With r²SCAN, we obtain for near-interfacial V_O in an amorphous La2O3/SiO2 bilayer, both layers amorphous (z = 3.1 Å into a-La2O3 (z = 0 at interface 1), bonding neighbors: 4 La) (remark: one site in one model; the glass itself may hold the carrier; the same calculation in HSE06 missed its lab check) a transition level above valence band of amorphous La2O3 (+1/0) of 3.36 eV. With r²SCAN, we obtain for extra H atom at an interstitial site near the amorphous La2O3/amorphous HfO2 interface (depth of 6.3 Å in amorphous La2O3 from interface 2, 1 O neighbor(s) in charge state +1, 4 La neighbor(s) in charge state -1) (remark: one site in one model; its depth differs with its charge; the same calculation in HSE06 missed its lab check) a transition level above valence band of amorphous La2O3 (+1/-1) of 2.39 eV.